| Formula | Symmetry | System | Functional | Number of vacant B sites left | Number of vacant N sites left | Number of atoms left out of place (interstitial, shifted or on another element's site) | Number of atoms that took a like atom's site | Final distance of the struck atom from its site [Å] |
|---|---|---|---|---|---|---|---|---|
| BN | F-43m | struck B lattice atom, PKA coordinated by 4 N, 184-atom supercell, 0 K, recoil direction [-1 -0.72 0.65], 11° from the direction to a bonded neighbor, impact parameter 0.3 Å with the N atom 1.5 Å ahead, single trajectory, PKA energy 35.7 eV | r2SCAN molecular dynamics | 0.00 | 1 | 2 | 0.00 | 0.0 |